ilmenite-type MgGeO3 / r2SCAN+rVV10 / lattice thermal conductivity along a at 300 K by the Boltzmann equation in r2SCAN: 19.36 W/(m K) / lattice thermal conductivity along b at 300 K by the Boltzmann equation in r2SCAN: 19.36 W/(m K) / lattice thermal conductivity along c at 300 K by the Boltzmann equation in r2SCAN: 15.63 W/(m K) / free path beyond which half of the heat is carried at 300 K by the Boltzmann equation in r2SCAN: 71.9 nm / mean lattice thermal conductivity with one isotope of each element at 300 K by the Boltzmann equation in r2SCAN: 18.63 W/(m K) / share of the heat-carrying phonons' scattering that is by four-phonon collisions at 300 K by the Boltzmann equation in r2SCAN: 2.9 %